Computed values

Compound; Symmetry; System; Theory; Remark; Result
InGaZnO4; P2/m; Mg on Zn's site next to Zn on Ga's site, Ga and Zn ordered in rows, charge 0, spin 1/2, about C1 symmetry, nucleus: O with 1 Ga at 1.94 Å, 1 Mg at 2.04 Å and 1 Zn at 2.08 Å, with the most spin; r2SCAN on HSE06 geometries; -; "quadrupole coupling eQVzz/h of ¹⁷O -8.19 MHz; net spin on the atom (in its Voronoi cell) 0.567 electrons"
gaseous SnH2Me2; -; name: dihydridodimethyltin; ωB97M-V//ωB97X-D3(BJ); not checked against measurements; "vertical ionization energy 10.16 eV; adiabatic ionization energy 9.15 eV"
isolated system of one neutral aluminum atom and one neutral strontium atom; -; lowest-energy state found, with respect to the isolated atoms; scalar-relativistic MP2; not checked against measurements; "interaction energy (0.6 Å apart) 582.9 eV; interaction energy (0.7 Å apart) 349.8 eV; interaction energy (0.8 Å apart) 226.4 eV; interaction energy (0.9 Å apart) 155.0 eV; interaction energy (1 Å apart) 109.0 eV; interaction energy (1.1 Å apart) 76.60 eV"
dissociative ionization channel e⁻ + [LiF]2(g) → LiF⁺(g) + LiF(g) + 2 e⁻; -; -; ωB97M-V//ωB97X-D3(BJ); not checked against measurements; thermochemical threshold energy at 0 K 13.52 eV
amorphous In2O3; -; "O atom (bonded to 3 In; 3.82 Å from the defect) at an O vacancy holding one H (charge +1; as H on metal; the missing O was bonded to 3 In; nearest metals In at 1.9 Å, In at 2.3 Å, In at 2.4 Å, In at 3.4 Å and In at 4.0 Å)"; LAK on r2SCAN geometries; "such values missed their lab check; a learned potential made the glass"; quadrupole coupling C_Q of ¹⁷O 3.40 MHz
O in bcc Mo at the Σ = 3 symmetric tilt boundary, GB plane (112), rotation axis [1-10]; -; areal solute density 1/0.73 nm⁻²; r²SCAN; not checked against measurements; free-surface segregation energy from an interstitial site in bulk Mo (negative if bound) (solute left where the cleavage finds it) -4.09 eV
gas-phase reaction GaEt3(NH3) → GaEt3 + NH3; -; -; a collision-limit estimate on CCSD(T)//PBE0-D3(BJ); not checked against measurements; "log10 of an upper bound on the high-pressure rate constant in s⁻¹ (200 °C) 9.5; log10 of an upper bound on the high-pressure rate constant in s⁻¹ (300 °C) 10.8; log10 of an upper bound on the high-pressure rate constant in s⁻¹ (400 °C) 11.6"
the gas-phase protolysis Ir(EtCp)(cod) + N2H4 → Ir(NH2NH)(cod) + EtCpH; -; EtCpH: 1-ethylcyclopentadiene, cod: 1,5-cyclooctadiene; r2SCAN-D4//ωB97X-D3(BJ); "the same calculation in ωB97M-V missed its lab check on activation energies; the saddle lies below the separated products"; activation enthalpy at 298 K (from separated reactants, singlet path) 82.4 kJ/mol